DFT results

We ran harmonic transition-state theory on r2SCAN+rVV10//rev-vdW-DF2 on SiF₂(CH₃)₂* dissociation into SiF₂CH₃* and CH₃* on W(110) (remark: the same calculation in rev-vdW-DF2 missed its lab check on barriers; the saddle is mainly another motion than the bond's breaking) and found that its log10 of the forward rate constant in s⁻¹ (200 °C) is 6.5, its log10 of the forward rate constant in s⁻¹ (300 °C) is 7.3, its log10 of the forward rate constant in s⁻¹ (400 °C) is 7.8, its log10 of the backward rate constant in s⁻¹ (300 °C, per site at unit coverages) is -3.9 and its log10 of the reaction probability per collision from the gas (300 °C) is -4.0.